Calculated properties

Calculations on the band of the skeletal bend at N bonded to two C and Hf (mixed with the skeletal bend at Hf bonded to three N and O; 3 modes per cell) at the reacting site after the step Hf(NEtMe)4 → Hf(NEtMe)3* + NEtMe* on bare α-quartz SiO2(0001), closed by siloxane bridges (supercell cross-section 1.4 nm²) with r2SCAN+rVV10 (remark: such values missed their lab check in r2SCAN+rVV10; the product may have lower forms) yield a harmonic frequency ω of the band's lowest-frequency mode of 401 cm⁻¹ and a highest harmonic normal-mode frequency within the band of 416 cm⁻¹.

With r2SCAN+rVV10, we obtain for the band of the Si-H stretch of SiH2 bonded to C and Ge (2 modes per cell) at the reacting site after the step SiH3CH3(g) → SiH2CH3* + H* (at the two atoms of one dimer (bare Ge and bare Ge)) on otherwise H-passivated Si(001)-(2×1) surface (supercell cross-section 2.4 nm²) (remark: the product may have lower forms) a harmonic frequency ω of the band's lowest-frequency mode of 2178 cm⁻¹, a highest harmonic normal-mode frequency within the band of 2196 cm⁻¹, a harmonic frequency ω seen with the IR field perpendicular to the surface plane of 2196 cm⁻¹ and a harmonic frequency for in-plane polarization of 2182 cm⁻¹.